According to DFT (r2SCAN), Zr6TiVN2 in Cm (remark: doubtful: the cell and its end members may not have kept one structure) has an energy of mixing from Zr3TiN and Zr3VN in the C2/m structure of 7.167 meV/atom.